ilmenite-type MgSnO3 (R-3), at 2.5 GPa / TASK / calculated band gap 4.7 eV; vs experimental value: MgSnO3 (phase not stated): optical gap 3.38 eV (film, direct allowed, spray-deposited from 1:1 Mg:Sn solution, annealed at 500 C, Tauc plot)
Cd2PI (R3m), -1.5% biaxial strain in the (0001) plane / mBJ / calculated band gap 0.9 eV